{"formula": "Mg2MnIr5B2", "sg": "P4/mbm", "case": "neutral Mn-on-Mg antisite, 40-atom cell, from the pure elements", "xc": "HSE06", "remark": "not the ground state; doubtful: it includes the strain energy of another functional's geometry", "defect formation enthalpy ΔH_f [eV]": 0.41}
{"formula": "Ti4C3O", "sg": "Cmmm", "case": "neutral Ti vacancy (next to 4 C and 2 O), 32-atom cell, from the pure elements", "xc": "MACE-MPA-0 (machine-learned potential)", "defect formation enthalpy ΔH_f [eV]": 5.28}
{"formula": "VW3S7Te", "sg": "P3m1", "case": "neutral W vacancy (site 3 of 3), 36-atom simulation cell, with respect to the elemental phases", "xc": "LDA", "remark": "doubtful: it includes the strain energy of another functional's geometry", "defect formation enthalpy ΔH_f [eV]": 6.12}
{"formula": "In3Cu8Hf", "sg": "P3m1", "case": "neutral Cu vacancy (site 1 of 4), 36-atom simulation cell, with respect to the elemental phases", "xc": "HSE06", "remark": "doubtful: it includes the strain energy of another functional's geometry", "defect formation enthalpy ΔH_f [eV]": 1.05}
{"formula": "ZnAg2Cl4", "sg": "I-4", "case": "neutral Cl vacancy, 35-atom simulation cell, with respect to the elemental phases", "xc": "PET-OMat-S+D3(BJ) (machine-learned potential)", "defect formation enthalpy ΔH_f [eV]": 2.94}
{"formula": "InMgCa", "sg": "P31m", "case": "neutral Mg vacancy, 27-atom simulation cell, with respect to the elemental phases", "xc": "r2SCAN", "defect formation enthalpy ΔH_f [eV]": 1.38}
{"formula": "Cd5B3O9Cl", "sg": "Cm", "case": "neutral B vacancy (site 1 of 2), 36-atom simulation cell, with respect to the elemental phases", "xc": "MACE-MPA-0+D3(BJ) (machine-learned potential)", "defect formation enthalpy ΔH_f [eV]": 8.87}
{"formula": "SnAl4Ag3Ba2", "sg": "P-4m2", "case": "neutral Ag-on-Al antisite (site 2 of 3), 30-atom simulation cell, with respect to the elemental phases", "xc": "SevenNet-l3i5 (machine-learned potential)", "defect formation enthalpy ΔH_f [eV]": 0.34}
{"formula": "BaAu3Ga2", "sg": "P6/mmm", "case": "neutral Ga-on-Ba antisite, 36-atom cell, from the pure elements", "xc": "PET-OMat-S (machine-learned potential)", "defect formation enthalpy ΔH_f [eV]": 1.99}
{"formula": "AlSb", "sg": "P42/mnm", "case": "neutral He interstitial, 32-atom cell, Al-rich", "xc": "r2SCAN+D4", "defect formation enthalpy ΔH_f [eV]": 0.37}
{"formula": "In4PAsSb2", "sg": "P-4m2", "case": "neutral In-on-Sb antisite, 32-atom simulation cell, with respect to the elemental phases", "xc": "MS0", "remark": "doubtful: it includes the strain energy of another functional's geometry", "defect formation enthalpy ΔH_f [eV]": 1.28}
{"formula": "Al5InAs6", "sg": "P1", "case": "neutral interstitial O, 36-atom simulation cell, with respect to the elemental phases", "xc": "LDA", "remark": "doubtful: it includes the strain energy of another functional's geometry", "defect formation enthalpy ΔH_f [eV]": -2.20}